Simulation summary

LDA gives HfO2 (polar orthorhombic, No. 29) doped with La and Ta on 3.12% and 3.12% of the cation sites respectively (stress-free, one quasi-random Hf30LaTaO64 cell) a mean static dielectric constant at fixed strain of 21.9, a κ along the long axis a (static, fixed strain) of 19.7, a static relative permittivity εr along the b axis at constant strain of 24.4 and an εcc(0) at fixed strain, c being the polar axis of 21.8.
r²SCAN on r²SCAN+rVV10 geometries predicts that one Ar atom in amorphous H12Si108 (a-Si:H, 10 at.% H) (at one cell's lowest site, centred 2.57 Å from the nearest atom of the undisturbed glass, closest contact Ar to H 2.65 Å) (remark: not checked against measurements; a learned potential made the glass) has a gas insertion energy E_ins (w.r.t. the free gas, negative for binding) of 0.00 eV.
r²SCAN-D4//ωB97X-D3(BJ) gives dissociative electron capture by gaseous IrO2F to give IrO2⁻ and atomic fluorine (remark: not checked against measurements) a 0 K thermochemical threshold energy of 0.92 eV.
rev-vdW-DF2 gives surface-bound NO on the Si-terminated (112) plane of tetragonal-phase WSi2 (1.24 nm² cell) (remark: not checked against measurements; the surface itself rearranges; lies above a mixture of thinner and denser layers in rev-vdW-DF2) an average chemisorption or physisorption energy per adsorbate at 8.0 per nm², negative if bound of -2.39 eV.
RPBE predicts that a H interstitial defect (H_i) in Co (space group Fm-3m) (ferromagnetic, most stable site, H next to 6 Co) (remark: rough, from a coarse k-mesh) has a relaxation volume ΔV_rel of 1.5 Å^3.
r²SCAN gives the 10 non-hydroxyl O atoms (those within 4 Å of the defect) at interstitial H (charge -1; as a hydroxyl; nearest metals In at 2.7 Å, In at 2.7 Å, In at 2.8 Å, In at 3.0 Å and In at 3.1 Å) in non-crystalline In2O3 (remark: not checked against measurements; a learned potential made the glass; it may ionize in a larger cell; metals trap two of the electrons, and in HSE06 such forms are almost never as stable as charge +1; without the cell's charged background, about 0.2 eV higher per unit of positive charge) an average initial-state O 1s core-level binding energy shift relative to the same atoms in the defect-free structure of 0.00 eV.
HSE06 on r²SCAN geometries predicts that a hydroxyl's O at interstitial H (charge -1; with two electrons trapped on metals) in amorphous InGaZnO4 generated with a cooling rate of 3 K/ps (remark: such values missed their lab check; a learned potential made the glass; some sites may ionize in a larger cell; some sites aren't minima in HSE06; most sites include a lasting rearrangement of the glass; most sites are probably less stable than at charge +1) has a mean magnitude of the ¹⁷O quadrupolar coupling constant C_Q over the 4 sites coordinated by 1 In and 1 Ga of 6.49 MHz, a mean magnitude of the ¹⁷O quadrupolar coupling constant C_Q over the 3 sites coordinated by 1 In and 1 Zn of 5.73 MHz and a mean magnitude of the ¹⁷O quadrupolar coupling constant C_Q over the 3 sites coordinated by 1 In and 2 Zn of 4.99 MHz.
r²SCAN-D4//ωB97X-D3(BJ) predicts that the gas-phase dissociative electron attachment e⁻ + SnCl3(StBu) → SnCl2(StBu) + Cl⁻ (remark: not checked against measurements) has a 0 K thermochemical threshold energy of -0.06 eV.
PBE0-D3(BJ) on r²SCAN+rVV10 geometries predicts that one He atom in glassy AlN (at one cell's bottleneck, in a ring of 5 Al and 5 N atoms, centred 1.12 Å from the nearest atom of the undisturbed glass, closest contact He to N 2.02 Å) (remark: not checked against measurements; a learned potential made the glass; bonds of the glass change) has an Ea for permeation (highest transition state on the easiest route through the glass vs. the free gas) of 2.53 eV and an activation energy for diffusion, from the most stable site to the top of the easiest path through the glass of 2.20 eV.
r²SCAN+rVV10 gives a slab model of the monoclinic Hf0.5Zr0.5O2 (111) surface (P21/c, free-standing, 2 cation layers) (Hf and Zr in alternate planes, with 4 H2O taken up on each face per 49 Å² cell) (remark: not checked against measurements; sensitive to the arrangement of H) an absolute vacuum-level difference between the two surfaces of 0.16 eV and an IP − IP_bare (each from the bulk valence band edge and averaged over both faces) of -0.83 eV.
HISS predicts that an As-for-Hf substitution (As_Hf) in monoclinic HfO2 (net spin 1 μB at charge 0 and 0 μB at charge -1) (remark: one charge is never the lowest (negative U); such values missed their lab check) has an energy released on relaxing charge state 0 from the equilibrium geometry of charge state -1 to its own of 1.11 eV, a SHR in charge state 0, from the geometry of charge state -1 of 26, an effective phonon energy at charge 0, 0/-1 configuration coordinate of 37 meV, an energy released on relaxing charge state -1 from the equilibrium geometry of charge state 0 to its own of 1.41 eV, a SHR in charge state -1, from the geometry of charge state 0 of 33 and an effective phonon energy at charge -1, 0/-1 configuration coordinate of 38 meV.
ωB97M-V//ωB97X-D3(BJ) gives the gas-phase dissociative ionization e⁻ + BCl3(NCMe) → BCl2(NCMe)⁺ + Cl + 2 e⁻ (NCMe: acetonitrile) (remark: not checked against measurements) a 0 K thermochemical threshold energy of 9.99 eV.